Computed values

With binary-encounter-Bethe (BEB) theory on G0W0 levels//ωB97X-D3(BJ), we obtain for gaseous CrOBr3 (name: tribromooxochromium) (remark: not checked against measurements) an electron-impact ionization rate coefficient (Maxwellian electrons, kT = 2 eV) of 4.3e-16 m³/s, an electron-impact ionization rate coefficient (Maxwellian electrons, kT = 3 eV) of 3.8e-15 m³/s, an electron-impact ionization rate coefficient (Maxwellian electrons, kT = 5 eV) of 2.5e-14 m³/s and an electron-impact ionization rate coefficient (Maxwellian electrons, kT = 10 eV) of 1.3e-13 m³/s. Calculations on the nitrogen–vacancy complex (N_C–v_C) in 4H-CSi (hk configuration on the C sublattice, M = 0 μB (q = +1) and 1 μB (q = 0), metastable geometry in the +1 charge state) with DFT-HSE06 yield a mass-weighted displacement ΔQ between the charge states (+1/0) of 1.63 amu^½ Å and a largest displacement of an atom between the charge states (+1/0) of 0.22 Å. With rev-vdW-DF2, we obtain for the surface reaction RhH(PF3)4_ads → Rh(PF3)4_ads + H_ads on Rh(111) with 5.7 × 10¹⁴ cm⁻² of preadsorbed NH (simulation cell of 1.57 nm² in the surface plane) a Rh-H distance in the transition state (breaking bond) of 2.32 Å, a magnitude of the transition state's imaginary frequency (rigid slab) of 494 cm-1, a net Bader charge on the adsorbate in the transition state of -0.84 e and a zero-point correction to the forward barrier of -0.04 eV. Calculations on Ga-site Mg near the a-Al2O3/a-InGaZnO4 interface (0.2 Å into the amorphous InGaZnO4 from interface 2, at a site bonded to 5 O, Fermi level at the VBM of amorphous InGaZnO4, against hcp Mg and α-Ga) with DFT-HSE06 (remark: one site in one model; a hybrid's energy for a metal is a doubtful reference; not checked against measurements) yield a formation energy (charge +1) of -2.42 eV, a formation energy (charge 0) of -0.54 eV and a formation energy (charge -1) of 1.07 eV. Calculations on the gas-phase dissociative ionization e⁻ + Si(NH2)(NMe2)2 → Si(NMe2)2 + NH2⁺ + 2 e⁻ with CCSD(T)//ωB97X-D3(BJ) (remark: not checked against measurements) yield a thermochemical threshold energy at 0 K of 13.57 eV. With DFT-r2SCAN, we obtain for the gallium–hydrogen complex (Ga_Al–H_i) in sapphire (Al2O3) (spin magnetic moments of 0 and 1 μB in charge states +1 and 0, respectively, metastable in charge state 0) (remark: one charge is never the lowest (negative U); such values missed their lab check) a relaxation energy (charge +1, from the geometry of charge 0) of 1.86 eV, a Huang Rhys factor (charge +1, from the geometry of charge 0) of 31, an effective phonon energy (charge +1, along the +1/0 configuration coordinate) of 55 meV, an effective phonon energy (charge 0, along the +1/0 configuration coordinate) of 50 meV and an emission width at 0 K (hole capture at charge 0) of 0.74 eV. With harmonic transition-state theory on RPBE//rev-vdW-DF2, we obtain for the reaction Zr(CH3O)(MeCp)* → Zr(MeCp)* + CH3O* on Si-terminated ZrSi2(021) (axes c < a < b) a log10 of the forward rate constant in s⁻¹ (200 °C) of 8.6, a log10 of the forward rate constant in s⁻¹ (300 °C) of 9.4, a log10 of the forward rate constant in s⁻¹ (400 °C) of 10.0 and a log10 of the backward rate constant in s⁻¹ (300 °C, per site at unit coverages) of 4.9. Calculations on a surface O atom (bonded to Si, and to Co of the adsorbate; 0.3 Å below the adsorbate-free surface's top heavy atom) beside the adsorbed product of the step O-Co(C5H5)* + HCOOH → O-Co(O2CH)* + CpH (earlier: CoCp2 binds at O-H and loses Cp as CpH) on α-cristobalite SiO2(101) with 4.9 single silanols per nm² (coverage 0.61 per nm²) with r²SCAN+rVV10 (remark: the product may have lower forms) yield a bond length O-Si of 1.58 Å and a bond length O-Co (to the adsorbate) of 1.83 Å. With HSE06 ΔSCF on r²SCAN geometries, we obtain for a metal with a share of the trapped electrons at an O vacancy holding one H (charge -1; with two electrons trapped on metals) in amorphous In-Ga-Zn oxide (In:Ga:Zn = 5:1:3) (remark: not checked against measurements; a learned potential made the glass; without the cell's charged background, about 0.2 eV higher per unit of positive charge; most sites may ionize in a larger cell; most sites are probably less stable than at charge +1) a core-level In 3d binding-energy shift (relative to its element's mean in the defect-free film, mean over the 20 sites where it's bonded to 4 O) of -0.35 eV and a core-level In 3d binding-energy shift (relative to its element's mean in the defect-free film, mean over the 6 sites where it's bonded to 5 O) of -0.50 eV. Calculations on Rh replacing one Si atom at a depth of 0.6 Å in Ni-terminated δ-Ni2Si(100) (b < a < c setting) with rev-vdW-DF2 yield a height of Rh above the clean surface's top atoms of -1.21 Å, a displacement of Rh from the lattice site of 0.61 Å, a distance from Rh to the nearest Ni of 2.40 Å, a distance from Rh to the nearest Si of 2.55 Å, a Bader charge of Rh of -0.34 e and a largest displacement of a host atom of 0.37 Å. Calculations on the tungsten–vacancy complex (W_In–v_In) in bixbyite In2O3 (charge +1, spin 1/2, on the In site with 6 O at a mean 2.18 Å and the In site with 6 O at a mean 2.19 Å, about C1 symmetry, nucleus: In with 6 O at 2.10 to 2.27 Å, 2.22 Å from the atom with the most spin) with DFT-HSE06 (remark: this charge is never the stable one) yield a net spin on the atom (in its Voronoi cell) of -0.006 electrons, a net s spin on the atom (in its PAW sphere) of -0.003 electrons, a net p spin on the atom (in its PAW sphere) of -0.006 electrons and a net d spin on the atom (in its PAW sphere) of -0.001 electrons. With DFT-r2SCAN, we obtain for the lanthanum–hydrogen complex (La_Zr–H_i) in monoclinic O2Zr in P21/c, no. 14 (net charge 0 e) a Bader charge of Zr (one atom 4.4 Å from the defect's centre) of 2.66 e, a Bader charge of O (one atom 4.6 Å from the defect's centre) of -1.35 e and a Bader charge of O (one atom 4.7 Å from the defect's centre) of -1.35 e.